According to rev-vdW-DF2, the dissociation of adsorbed HCOOH into adsorbed CHOH and O on Mo(111) (remark: not checked against measurements) has an energy of reaction with all species adsorbed separately of -0.54 eV.

At the rev-vdW-DF2 level, the dissociation of adsorbed OSiO into adsorbed SiO and O on the Al/Co-terminated CoAl(110) surface (remark: not checked against measurements) shows an energy of reaction with all species adsorbed separately of 0.15 eV.

At the optB88-vdW//r2SCAN+rVV10 level, the reaction Hf(NMe2)4 → C8H23HfN4* + H* (by C-H scission; Hf(NMe2)4 = tetrakis(dimethylamido)hafnium) at a full inhibitor layer of acetylacetone (enol) (bound by Hacac → C5H7O2* + H*; 2.6 per nm²) on bare TiSi$_2$ (C54) (001) (simulation cell cross-section 1.57 nm²) (remark: not checked against measurements; other bonds change too; the slab has a lower form) shows a reaction energy from the separated reactants to the adsorbed products of -0.53 eV.

According to optB88-vdW//rev-vdW-DF2, the reaction Ni(CH3N(CH3)CH2C(CH3)O)(dmap)* → Ni(dmap)* + CH3N(CH3)CH2C(CH3)O* on Si-terminated NiSi2(111) (dmap: 1-dimethylamino-2-propoxide) (remark: this method puts whole depositions too far uphill) has an energy of reaction with all species adsorbed separately of -1.23 eV.

At the optB88-vdW//rev-vdW-DF2 level, the dissociation of adsorbed CH$_3$N(CH)CH$_3$ into adsorbed CH$_3$N(C)CH$_3$ and H on Ru(0001) (remark: not checked against measurements) shows an energy of reaction with all species adsorbed separately of -0.58 eV.

At the RPBE//rev-vdW-DF2 level, Co(CH$_2$CHCH$_2$)_ads + H_ads -> Co_ads + CH$_3$CHCH$_2$_ads on CoSi$_2$(111) (Si-terminated) (remark: this method puts whole depositions too far uphill) shows an energy of reaction with all species adsorbed separately of 0.68 eV.

At the r2SCAN+rVV10 level, the reaction [C2H3O2]* + HfCp(NMe2)3 → NMe2* + [C2H3O2]Hf(C5H5)(NMe2)2 (HfCp(NMe2)3 = (cyclopentadienyl)tris(dimethylamido)hafnium) at a full inhibitor layer of acetic acid (bound by AcOH + NH2* → C2H3O2* + NH3; 4.3 per nm²) on NH$_2$/NH-terminated amorphous Si$_3$N$_4$ (4.3 NH$_2$/nm², 4.3 NH/nm²) (simulation cell cross-section 1.16 nm²) (remark: not checked against measurements; its edge-sharing tetrahedra may be unusually reactive; one patch of a glass that a learned potential made; the slab has a lower form) shows a reaction energy from the separated reactants to the adsorbed products of -0.99 eV and a ΔE$_{rxn}$ (separated reactants → separated products) of -0.72 eV.

At the r2SCAN+rVV10 level, the reaction O-H* + Hf(MeCp)2Me(OMe) → O-Hf(MeCp)2(OMe)* + CH4 (Hf(MeCp)2Me(OMe) = methoxo(methyl)bis(methylcyclopentadienyl)hafnium) at a full inhibitor layer of trimethoxy(propyl)silane (bound by Si(nPr)(OMe)3 + H* → SiC5H13O2* + CH4O; 2.8 per nm²), less one molecule per cell, on OH-terminated amorphous SiO$_2$ (4.1 OH nm⁻²) (simulation cell cross-section 1.45 nm²) (remark: not checked against measurements; a spectator ligand has slipped on or left its metal; one patch of a glass that a learned potential made; the slab has a lower form) shows a reaction energy from the separated reactants to the adsorbed products of -1.55 eV.

According to rev-vdW-DF2//r2SCAN+rVV10, the reaction RuO4 → RuO3* + O* at a full inhibitor layer of benzotriazole (bound by benzotriazole → C6H4N3* + ½ H2; 4.7 per nm²), less one molecule per cell, on clean Cu(111) surface (simulation cell cross-section 1.48 nm²) (remark: not checked against measurements; the inhibitors move aside, over an unknown barrier) has a reaction energy from the separated reactants to the adsorbed products of -1.24 eV.

At the r2SCAN+rVV10//rev-vdW-DF2 level, the reaction CH3O* → CH3* + O* on Al-terminated γ-TiAl(110) (remark: not checked against measurements; the slab's lower magnetic state isn't used) shows an energy of reaction with all species adsorbed separately of -1.27 eV.

According to optB88-vdW//rev-vdW-DF2, the reaction Co(cyclo[CCHCHCHCH])(Cp)* → Co(Cp)* + cyclo[CCHCHCHCH]* on Co/Si-terminated CoSi(100) (remark: this method puts whole depositions too far uphill) has an energy of reaction with all species adsorbed separately of -0.43 eV.

According to rev-vdW-DF2, surface decomposition of RuO$_3$(OH)* to RuO$_4$* + H* on the Al termination of RuAl(100) (remark: this method puts whole depositions too far uphill; the surface itself rearranges) has an energy of reaction with all species adsorbed separately of 0.25 eV.